Calculated properties

Crystal  Case  Method  Remark  Minimum bond distance r_min(Ru–H) [Å]  Longest Ru-H bond distance [Å]  min. Ru-Ru bond distance [Å]  max. Ru-Ru bond distance [Å]  d(Ru–Si_ads) [Å]
Ru(0001), with a full layer of H in fcc hollows  surface Ru atom (bonded to 3 H and 9 Ru, and to Si of the adsorbate; 0.1 Å above the adsorbate-free surface's top heavy atom) beside intact adsorbed SiH2(NEt2)2, coverage 0.63 per nm²  r2SCAN+rVV10  at best metastable, as a reacted form is lower  1.86  1.92  2.68  2.74  2.96